- CuAu3Te2 [R-3m]: r2SCAN+rVV10 pressure derivative of the band gap -81.7 meV/GPa, calculated change in band gap per unit volumetric strain 2.94 eV, calculated slope of the minimum direct gap vs. ln(V/V0) 4.01 eV, K 36.0 GPa
- Rb3ErY2Se6 [C2/m]: r2SCAN+rVV10 n-type DOS effective mass 1.3 m_0, electron effective density of states (Nc) at room temperature 3.9e+19 per cm³, energy difference between the first and second conduction bands 0.32 eV, effective hole mass 0.74 m_0, mh* (DOS) 1.4 m_0, Nv at room temperature 4.3e+19 per cm³
- SrSnGe2S6 [C2/c]: r2SCAN+rVV10 shifted to the HSE06 gap refractive index at 589 nm in a direction 31° from the a axis 2.71, n (E ∥ b, λ = 589 nm) 2.76, n at 589 nm along the indicatrix axis 14° from the crystallographic c axis 3.09
- LaNi2RuGa4 [R-3m]: r2SCAN modulus of rigidity 59.6 GPa, modulus of elasticity 152 GPa, Poisson ratio 0.28, ρ_calc 7.97 g/cm3, K 111 GPa, Ranganathan–Ostoja-Starzewski anisotropy index 1.1
- C16H14CaO8 [C2/c]: r2SCAN+rVV10 pressure derivative of the band gap -185 meV/GPa, calculated change in band gap per unit volumetric strain 2.52 eV, K 13.6 GPa
- Cu3HfSe4 [P-43m]: r2SCAN Cu 3d orbital occupancy per atom 9.7, centre of gravity of the occupied Cu 3d states with respect to the Fermi energy -2.04 eV, Hf 5d orbital occupancy per atom 3.1, Se 4p orbital occupancy per atom 4.6, centre of gravity of the occupied Se 4p states with respect to the Fermi energy -2.68 eV
- double perovskite Sr2CaMoO6: r2SCAN elastic constant C46 6.7 GPa
- SrNiIrSi2 [I-4m2]: r2SCAN Fermi-level density of states g(EF) in the presence of SOC 0.47 per eV per atom